Calculated properties

monoclinic CuPt2S4 [P2/m]; HSE06; calculated band gap: 0.90 eV
cubic AlTi4Se8 [F-43m]; r2SCAN; density: 4.89 g/cm³; energy above competing phases: -3 meV/atom; cohesive energy: 4.56 eV/atom; states at Fermi level: 0.18 per eV per atom
monoclinic Y2GaN3 [C2/c]; r2SCAN; density: 5.91 g/cm³; energy above competing phases: 169 meV/atom; cohesive energy: 5.60 eV/atom
orthorhombic CdBeSe2 [Pna2_1]; r2SCAN; largest longitudinal piezoelectric stress coefficient: 0.11 C/m²; largest longitudinal piezoelectric strain coefficient: 1.9 pC/N; largest longitudinal piezoelectric voltage coefficient: 23.0 mV m/N; largest piezoelectric shear coefficient: 4.6 pC/N; hydrostatic piezoelectric coefficient: 0.7 pC/N; largest coupling of a longitudinal thickness vibration: 0.1 %
tetragonal Ca2ZnN2 [I4/mmm]; r2SCAN; electronic permittivity: 5.73; lowest optical vibration at Γ: 163 cm⁻¹; highest vibration at Γ, with the longitudinal shift: 793 cm⁻¹; mean frequency of the polar vibrations: 255 cm⁻¹
TmTaB4 [Pbam]; r2SCAN; shear modulus: 190 GPa; Young's modulus: 444 GPa
CuSbP2Se6 [R-3]; HSE06 with spin-orbit coupling; excess of the least direct gap over the band gap by HSE06 with spin-orbit coupling: 0.18 eV; narrowing of HSE06's band gap by spin-orbit coupling: 0.04 eV
thortveitite-type Sc2Ge2O7 [C2/m]; HSE06; calculated least direct gap: 6.37 eV
LuMnSi [Pnma], (001) surface; r2SCAN; surface energy: 1.77 J/m2
K2V3O8 fresnoite; r²SCAN+U (remark: the magnetic order is undecided); net magnetic moment: 0.08 μB/atom
rhombohedral Ba4SrO5 [R-3m]; r²SCANh; formation energy: -2.78 eV/atom
alpha-CaAlF5; r2SCAN; calculated band gap: 8.21 eV
rhombohedral Bi2GeSe4 [R3m]; r²SCAN+rVV10 (remark: without spin-orbit coupling); calculated band gap: 0.33 eV
tetragonal GdCo2Ge2(001) [I4/mmm]; r2SCAN; work function: 2.76 eV
orthorhombic AgZn2BO4 [Pmn2_1], without spin polarization; r²SCANh; calculated band gap: 2.14 eV
rhombohedral Mg3MoO6 [R3]; r²SCANh; calculated band gap: 3.68 eV
Zr6FeGa2 [P-62m]; PBEsol, quasi-harmonic to first order; mean linear thermal expansion at 300 K by PBEsol: 9.17 10⁻⁶/K; mean linear thermal expansion from 300 to 1000 K by PBEsol: 9.8 10⁻⁶/K; mean Grüneisen parameter at 300 K by PBEsol: 1.48; thermal pressure coefficient at 300 K by PBEsol: 3.16 MPa/K
tetragonal TaIr4Al3 [P4/mmm]; r2SCAN; volume: 14.4 Å³/atom
tetragonal In2BiSb [I-42d]; rev-vdW-DF2; formation energy: -0.01 eV/atom
trigonal Ti6ON(11-22) [P-31c]; r2SCAN; work function: 3.94 eV
rhombohedral La3BiO6 [R-3]; r2SCAN; formation energy: -3.05 eV/atom
tetragonal Ca3InSbO7 [I4mm]; HSE06 with spin-orbit coupling; valley splitting of the valence edge in HSE06: 0.000 meV
trigonal Ti3MoGa2(10-10) [P-3m1]; PBEsol; surface energy: 2.39 J/m2
tetragonal In2IrO6 [P4_2/mnm]; r2SCAN; bulk modulus: 187 GPa